Compound, Space group, Case, Method, Remark, Substitution energy E_sub [eV]
K₂PbSn₂Se₄, C2/m, "Sb replacing Sn (Sb(Sn)), substitution level 1/12", PET-OMAD-S (machine-learned potential), -, 0.68
InAsS₃, Pnma, "Bi replacing As (Bi(As)), substitution level 1/8", HSE06+D3(BJ), doubtful: it includes the strain energy of another functional's geometry, -0.99
Tl2O2ClBr, Pmm2, "Te substituting for Br, 1 in 4", rVV10, -, 1.78
Nb₄SnC₂P, P-6m2, "In replacing Sn (In(Sn)), substitution level 1/4", PET-MAD-S 1.6 (machine-learned potential), -, -0.28
stannite Cu₂ZnSiTe₄, -, "Hg replacing Zn (Hg(Zn)), substitution level 1/4", r²SCAN+rVV10, -, 0.70
rock-salt titanium carbide, -, "As replacing Ti (As(Ti)), substitution level 1/16", r²SCAN+SOC, -, 7.22
SrAgVO₄, P2₁/m, "Zn replacing Ag (Zn(Ag)), substitution level 1/4", DFT-PBEsol, -, -0.54
Ti3Ta4NbC4, P3m1, "Zr substituting for Nb, 1 in 4", DFT-r2SCAN, -, 0.20